{"compound": "monoclinic ZrO2", "space_group": "P21/c", "system": "N atom occupying an O lattice site, threefold O site, charge -1", "method": "PBEsol", "minimum nitrogen–zirconium separation r_min [Å]": 2.00, "radial force constant of the shortest N–Zr pair [eV/Å²]": 11.0, "N–Zr distance to the 2nd nearest Zr atom [Å]": 2.02, "bond-stretching force constant between nitrogen and its 2nd closest zirconium atom [eV/Å²]": 9.2, "distance between N and its 3rd closest Zr neighbor [Å]": 2.09, "N–Zr stretching force constant for the 3rd nearest Zr atom [eV/Å²]": 6.2}
{"compound": "isolated neutral Cd–Ir atom pair", "system": "lowest electronic state found, relative to the separate atoms", "method": "scalar-relativistic LDA", "remark": "not checked against measurements", "pair interaction energy at an interatomic distance of 0.4 Å [eV]": 8160.0, "pair interaction energy at an interatomic distance of 0.45 Å [eV]": 5652.8, "pair interaction energy at an interatomic distance of 0.5 Å [eV]": 4036.2, "pair interaction energy at an interatomic distance of 0.6 Å [eV]": 2207.8, "pair interaction energy at an interatomic distance of 0.7 Å [eV]": 1263.5, "pair interaction energy at an interatomic distance of 0.8 Å [eV]": 738.0}
{"compound": "aqueous-phase [Al(H2P2O7)(H2O)5]+", "system": "octahedral, singlet, ligand bound by 1 phosphoryl O, protonated at phosphoryl O ×2; ligand, in any protonation state: pyrophosphate", "method": "B3LYP-D4/C-PCM with no outer waters", "bond length from Al to the ligand's phosphoryl O [Å]": 1.832, "distance from Al to the nearest coordinated water oxygen [Å]": 1.914, "longest Al–OH2 bond length [Å]": 1.936}
{"compound": "gas-phase dissociation InOI⁺ (rearranged) → InO⁺ (as loosely held pieces) + I", "method": "ωB97M-V//ωB97X-D3(BJ)", "remark": "not checked against measurements", "reaction energy for dissociation at 0 K [eV]": 3.17}
{"compound": "a free-standing (101) film of 6 cation layers cut from polar orthorhombic (Pca21) HfO2", "system": "polar axis c, 1×2 cell, with 1 × (O²⁻ added on the positive face and O²⁻ taken off on the negative face) per 73 Å² cell", "method": "one-shot HSE06 on r2SCAN+rVV10 orbitals and geometries", "remark": "not checked against measurements; the k-mesh can miss a band edge", "ionization energy (IE) of the surface toward which the polarization points [eV]": 7.18, "ionization energy of the negative polar surface [eV]": 6.91, "depth of the conduction band minimum below the vacuum level of the positive polar face [eV]": 1.98, "electron affinity (EA) on the face with negative polarisation charge [eV]": 1.71, "calculated VBM–CBM gap (counting any surface states) [eV]": 5.20}
{"compound": "Si", "system": "Se substitutional next to Cl at an interstitial site, charge +1, Cs symmetry", "method": "RPBE at r2SCAN's lattice", "bond length r(Cl–Si) at the defect centre (64-site cell, one-point Brillouin-zone sampling) [Å]": 2.087}
{"compound": "antiferrodistortive SrTiO3", "system": "Ti monovacancy next to H at an interstitial site, charge -3", "method": "r2SCAN", "mean Bader charge on 2 Sr atoms at 3.1 Å from the defect centre [e]": 1.62, "net atomic charge from Bader analysis for one Ti atom 3.4 Å from the center of the defect [e]": 2.28, "mean Bader charge on 4 Sr atoms at 3.5 Å from the defect centre [e]": 1.62, "net atomic charge from Bader analysis for one Ti atom 3.8 Å from the center of the defect [e]": 2.25, "mean Bader charge on 3 Ti atoms at 3.9 Å from the defect centre [e]": 2.24, "net atomic charge from Bader analysis for one Ti atom 4.4 Å from the center of the defect [e]": 2.24}
{"compound": "indium aluminum nitride (InAl7N8)", "space_group": "Cm", "system": "Cr at an interstitial site, an ordered alloy", "method": "r2SCAN with HSE06 band edges", "remark": "a lower state may be missing; less sure for a partly filled d or f shell; the host's gap may be too narrow", "ε(+/0) − Ev [eV]": 4.11, "Ec − ε(+/0) [eV]": 0.42}
{"compound": "bare W(110)", "system": "reaction MoOCl4 → MoOCl3* + Cl* at a full inhibitor layer of acetylacetone (enol) (bound by Hacac → C5H7O2* + ½ H2; 2.7 per nm²), less one molecule per cell,, 1.48 nm² cell, gas at 10 Pa", "method": "transition-state theory on r2SCAN+rVV10", "remark": "not checked against measurements; with estimated vibrations", "base-10 logarithm of the Arrhenius A factor for reaction from the adsorbed precursor state in s⁻¹ at 400 °C": 13.2, "log10(k/s⁻¹) from the adsorbed state at 400 °C": 5.7}
{"compound": "reaction Cu(acac)2* → Cu(acac)* + acac* on Al-terminated θ-CuAl2(001) precovered with 1.6 CH3CH(CH2)CH3 per nm²", "system": "1.83 nm² cell, acac: acetylacetonate", "method": "rev-vdW-DF2", "remark": "this method missed its lab check on clean surfaces' barriers; the surface itself rearranges; counts from the reactant's rearranged layer; no saddle, as the path falls straight to the products; the top lies below the separated reactants or products", "highest energy on the proposed pathway, relative to the vapour-phase reactant [eV]": -4.43}
{"compound": "calcium beryllium germanide (CaBe2Ge2)", "space_group": "P4/nmm", "system": "r2SCAN structure", "method": "PBEsol + Boltzmann transport with a constant mean free path", "remark": "the same calculation in r2SCAN missed its lab check; so anisotropic that a polycrystal's value can lie far from the mean", "Hall carrier density at 295 K from the absolute value of the average Hall coefficient [×10²² cm⁻³]": 1.41, "μH/λ at 295 K (mean free path λ in nm) [cm²/(V s)]": 2.14}
{"compound": "clean (110) surface of molybdenum", "system": "C atom (in C6H5CoO; bonded to O and Co, and to 3 Mo of the surface) of the adsorbed product of the step CoCp(CO)2 → Co(C5H5)(CO)* + CO*, coverage 0.89 per nm²", "method": "RPBE ΔSCF on r2SCAN+rVV10 geometries", "remark": "not checked against measurements; the product may have lower forms", "C 1s core-level shift relative to C bonded to O and Co in gas-phase CoCp(CO)2, after adding the work function of the adsorbate-free surface [eV]": -3.62}
{"compound": "Si DB backed by three Si atoms near the Si(001)/Al2O3 interface", "system": "0.9 Å into the Si from interface 1, the upper (001) face of Si against Al2O3, total charge +1, reaction: Si-H + H on an anion → bare Si + H2", "method": "HSE06", "remark": "one path at one site in one model; a doubtful saddle; no saddle lies above both ends; this method missed its lab check", "Ea,fwd [eV]": 2.04}
{"compound": "gas-phase ion-pair formation e⁻ + SnH2(py) → SnH(py)⁺ + H⁻ + e⁻", "system": "py: pyridine", "method": "ωB97M-V//ωB97X-D3(BJ)", "remark": "not checked against measurements", "thermochemical threshold at 0 K [eV]": 7.61}
{"compound": "amorphous SiO2 film surface with an areal OH density of 4.1/nm²", "system": "reaction O-[C4H12NSi]* + Ru(dmpd)2 → O-Ru(dmpd)* + [C4H12NSi]dmpd (Ru(dmpd)2 = bis(2,4-dimethylpentadienyl)ruthenium) at a full inhibitor layer of bis(dimethylamino)dimethylsilane (bound by SiMe2(NMe2)2 + H* → SiC4H12N* + C2H7N; 2.1 per nm²), 1.45 nm² cell, gas at 10 Pa", "method": "transition-state theory on ωB97M-V//r2SCAN+rVV10", "remark": "not checked against measurements; a higher saddle may lie on the way; a spectator ligand has slipped on or left its metal; one patch of a glass that a learned potential made; the slab has a lower form; with estimated vibrations", "log10 of net reaction events per site per second at 150 °C, disregarding competing reactions": -46.8, "log10 of net reaction events per site per second at 250 °C, disregarding competing reactions": -38.2, "log10 of net reaction events per site per second at 350 °C, disregarding competing reactions": -32.3}
{"compound": "gas-phase dissociative electron attachment e⁻ + SiH2(SiMe3) → SiH2⁻ + SiMe3", "method": "r2SCAN-D4//ωB97X-D3(BJ)", "remark": "not checked against measurements", "thermochemical threshold at 0 K [eV]": 1.38}